hexagonal MoTeSe (space group P-6m2) by HSE06 with spin-orbit coupling => excess of the least direct gap over the band gap by HSE06 with spin-orbit coupling 0.00 eV, narrowing of HSE06's band gap by spin-orbit coupling 0.19 eV